{"compound": "film of Fm-3m Ar(111) on P6₃/mmc InSe(0001)", "method": "r2SCAN+rVV10", "work of separation (WoS) [J/m²]": 0.12, "shortest nearest-neighbour distance across the interface [Å]": 3.78, "interface dipole Δ [eV]": -0.08}
{"compound": "film of Pnma GeSe(100) on P6₃/mmc WSe₂(0001)", "method": "r2SCAN+rVV10", "work of separation (WoS) [J/m²]": 0.41, "shortest nearest-neighbour distance across the interface [Å]": 3.44, "interface dipole Δ [eV]": 0.05}
{"compound": "interstitial bromine at the interface of silicon grown on (001)-oriented Si₀.₇₅Ge₀.₂₅", "system": "1.66×10¹⁴ cm⁻²", "method": "DFT-r2SCAN", "remark": "the alloy is an ordered stand-in", "interstitial energy in the Si₀.₇₅Ge₀.₂₅ interior with respect to the main interface site [eV]": 0.00, "ΔE (interface interstitial minus main interface site) [eV]": 0.00, "interstitial energy in the silicon interior with respect to the main interface site [eV]": 0.04}
{"compound": "Ir(001)/La₂SiO₅(−101) (X1 oxyorthosilicate type)", "method": "r2SCAN+rVV10", "equilibrium interfacial distance d0 [Å]": 1.63}
{"compound": "interstitial chlorine impurity at the interface between SiO₂ and 4H-SiC(0001)", "system": "1.74×10¹⁴ cm⁻²", "method": "DFT-HSE06", "remark": "a nearly equal site gives another shift; an idealized interface; this method failed its lab check", "dopant energy at the interface minus that in bulk 4H-SiC [eV]": -5.58, "dopant-induced potential step at the SiO₂/SiC interface (positive when SiO₂ bands rise relative to SiC) [eV]": -0.09}
{"compound": "P4mm BaTiO₃(110)/Cm AlGa₃N₄(010) [wurtzite (11-20)] heterojunction", "method": "r2SCAN+rVV10 with HSE06 band edges", "valence band lineup (film measured from the substrate) [eV]": -2.00, "conduction band lineup (film measured from the substrate) [eV]": -2.45}
{"compound": "K₀.₅Ag₀.₅Ta₀.₂₅Nb₀.₇₅O₃/Sr₀.₅Pb₀.₅ZrO₃ heterojunction, (001) orientation, at the in-plane lattice constant of CaZr₀.₅Hf₀.₅O₃", "method": "a dielectric-dependent hybrid with spin–orbit coupling", "valence band lineup (first layer measured from the second layer) [eV]": -0.620, "calculated band gap of the first layer [eV]": 2.795, "calculated band gap of the second layer [eV]": 4.045}
{"compound": "R3m MoS2(0001) on P42/mnm MgF2(101)", "method": "r2SCAN+rVV10", "work of separation (WoS) [J/m²]": 0.29, "shortest nearest-neighbour distance across the interface [Å]": 2.99, "interface dipole Δ [eV]": -0.10}
{"compound": "PtTeS/CdPSe₃ bilayer", "method": "HSE06 with r2SCAN's spin-orbit shift", "calculated band gap of the bottom layer [eV]": 2.368, "calculated band gap of the top layer [eV]": 1.230}
{"compound": "P6₃/mcm Zr₅Si₃(0001) on top of P-3m1 Ge₂As₂Te₅(0001)", "method": "r2SCAN+rVV10 with HSE06 band edges", "remark": "this method failed a lab check: a barrier's change between two metals on one substrate", "Schottky barrier Φn [eV]": 0.44, "Schottky barrier Φp [eV]": 0.01}
{"compound": "largely disordered NiZr/amorphous HfSiO₄ gate stack, with 2 interfacial O atoms per nm²", "method": "r2SCAN with HSE06 band edges", "remark": "a learned potential made the glass; doubtful", "Schottky barrier Φp [eV]": 4.758}
{"compound": "Al in place of Ge or Si at the interface of Si0.5Ge0.5 on Si(110)", "system": "1.19×10¹⁴ per cm²", "method": "DFT-HSE06", "remark": "the alloy is an ordered stand-in", "solute segregation energy ΔE_seg referenced to a bulk-like site in Si [eV]": -0.32, "segregation energy from bulk Si₀.₅Ge₀.₅ [eV]": 0.04, "partitioning energy (bulk Si₀.₅Ge₀.₅ minus bulk Si) [eV]": -0.36}
{"compound": "β-Al₀.₂₅Ga₁.₇₅O₃/β-In₀.₂₅Ga₁.₇₅O₃ heterojunction, (−201) orientation, at the in-plane lattice constant of β-Ga₂O₃", "method": "a dielectric-dependent hybrid with spin–orbit coupling", "conduction band lineup (second layer measured from the first layer) [eV]": -0.208, "calculated band gap of the first layer [eV]": 5.247, "calculated band gap of the second layer [eV]": 4.871}
{"compound": "film of P6/mmm ThNi₂(10-10) on Cmcm Zr₃AlN(001)", "method": "r2SCAN+rVV10", "work of separation (WoS) [J/m²]": 4.46, "shortest nearest-neighbour distance across the interface [Å]": 2.34, "contact potential difference [eV]": 0.86}
{"compound": "Al(001)/CaF₂(111) (fluorite type)", "method": "r2SCAN+rVV10", "equilibrium interfacial distance d0 [Å]": 2.10}
{"compound": "3C-SiC(110)–Nb₃Pt interface", "method": "r2SCAN with HSE06 band edges", "remark": "this method failed its lab check", "Schottky barrier Φn [eV]": 0.59, "Schottky barrier Φp [eV]": 1.63}